Simulation summary

C14H19NO5 (P1); r²SCAN+rVV10; electron occupation of the 2p subshell per nitrogen atom 3.3; centroid of the occupied N 2p PDOS (E_VBM = 0) -4.76 eV
ZrAg9 (C2/m); r2SCAN; electron occupation of the 4d subshell per zirconium atom 3.2; Zr 4d-band center vs. EF (occupied states) -2.23 eV; electron occupation of the 4d subshell per silver atom 9.8; Ag 4d-band center vs. EF (occupied states) -4.90 eV
ZrPdPtZn (F-43m); r2SCAN; electron occupation of the 3d subshell per zinc atom 10; Zn 3d-band center vs. EF (occupied states) -7.39 eV
ScHfIr (Pnma); r2SCAN; electron occupation of the 3d subshell per scandium atom 1.7; Sc 3d-band center vs. EF (occupied states) -1.97 eV; electron occupation of the 5d subshell per hafnium atom 3.1; Hf 5d-band center vs. EF (occupied states) -2.38 eV; electron occupation of the 5d subshell per iridium atom 8.0; Ir 5d-band center vs. EF (occupied states) -3.11 eV
MgPd4In3 (I4/mmm); r2SCAN; electron occupation of the 4d subshell per palladium atom 9.4; Pd 4d-band center vs. EF (occupied states) -3.27 eV; electron occupation of the 5s subshell per indium atom 1.1; In 5s-band center vs. EF (occupied states) -6.64 eV; electron occupation of the 5p subshell per indium atom 2.2; In 5p-band center vs. EF (occupied states) -3.63 eV
Ni6RhZn (Fmmm); r2SCAN; electron occupation of the 3d subshell per nickel atom 8.8; Ni 3d-band center vs. EF (occupied states) -2.17 eV; electron occupation of the 4d subshell per rhodium atom 8.5; Rh 4d-band center vs. EF (occupied states) -3.03 eV; electron occupation of the 3d subshell per zinc atom 10; Zn 3d-band center vs. EF (occupied states) -7.37 eV
AgAuGa4 (P4/mmm); r2SCAN; electron occupation of the 4p subshell per gallium atom 2.0; Ga 4p-band center vs. EF (occupied states) -3.75 eV
Ag2V3SbS6 (Amm2); r2SCAN; electron occupation of the 5p subshell per antimony atom 3.4; Sb 5p-band center vs. EF (occupied states) -2.34 eV; electron occupation of the 3p subshell per sulfur atom 4.5; S 3p-band center vs. EF (occupied states) -3.95 eV
Sc2HfPd3Ge3 (Amm2); r2SCAN; electron occupation of the 3d subshell per scandium atom 1.8; Sc 3d-band center vs. EF (occupied states) -2.18 eV; electron occupation of the 5d subshell per hafnium atom 3.0; Hf 5d-band center vs. EF (occupied states) -2.48 eV; electron occupation of the 4d subshell per palladium atom 9.2; Pd 4d-band center vs. EF (occupied states) -3.58 eV
C13H18N2O (P21); r²SCAN+rVV10; electron occupation of the 2p subshell per nitrogen atom 3.8; centroid of the occupied N 2p PDOS (E_VBM = 0) -4.56 eV
Ir2ZrAl (I4/mmm); r2SCAN; electron occupation of the 5d subshell per iridium atom 8.0; Ir 5d-band center vs. EF (occupied states) -3.29 eV; electron occupation of the 4d subshell per zirconium atom 3.0; Zr 4d-band center vs. EF (occupied states) -3.67 eV; electron occupation of the 3p subshell per aluminum atom 2.3; Al 3p-band center vs. EF (occupied states) -4.14 eV
La2RhPdAu (P21/m); r2SCAN; electron occupation of the 5d subshell per lanthanum atom 2.0; La 5d-band center vs. EF (occupied states) -2.49 eV; electron occupation of the 4f subshell per lanthanum atom 0.2; La 4f-band center vs. EF (occupied states) -2.19 eV; electron occupation of the 4d subshell per rhodium atom 8.3; Rh 4d-band center vs. EF (occupied states) -2.48 eV
SnP15 (P-1); r²SCAN+rVV10; electron occupation of the 5s subshell per tin atom 1.8; Sn 5s-band center vs. EF (occupied states) -6.47 eV; electron occupation of the 5p subshell per tin atom 2.0; Sn 5p-band center vs. EF (occupied states) -4.19 eV; electron occupation of the 3p subshell per phosphorus atom 3.3; P 3p-band center vs. EF (occupied states) -5.25 eV
Sc4PdSnO (Cmcm); r2SCAN; electron occupation of the 5p subshell per tin atom 3.5; Sn 5p-band center vs. EF (occupied states) -2.37 eV; electron occupation of the 2p subshell per oxygen atom 4.9; O 2p-band center vs. EF (occupied states) -6.45 eV
MnSc2SnO6 (R3); r²SCAN+U; electron occupation of the 5p subshell per tin atom 0.9; centroid of the occupied Sn 5p PDOS (E_VBM = 0) -4.86 eV; electron occupation of the 2p subshell per oxygen atom 5.1; centroid of the occupied O 2p PDOS (E_VBM = 0) -3.23 eV
Sr2CrUO6 (P21/c); r²SCAN+U; electron occupation of the 3d subshell per chromium atom 4.1; centroid of the occupied Cr 3d PDOS (E_VBM = 0) -2.30 eV; electron occupation of the 6d subshell per uranium atom 1.7; centroid of the occupied U 6d PDOS (E_VBM = 0) -4.03 eV; electron occupation of the 5f subshell per uranium atom 2.6; centroid of the occupied U 5f PDOS (E_VBM = 0) -1.65 eV